Computed values

| Formula | Case | Functional | Ground-state multiplicity |
|---|---|---|---|
| gaseous CoBr2⁻ | anion of: cobalt dibromide | ωB97M-V//ωB97X-D3(BJ) | 3 |
| gaseous Nb(OMe)2⁺ | cation of: dimethoxoniobium | ωB97M-V//ωB97X-D3(BJ) | 3 |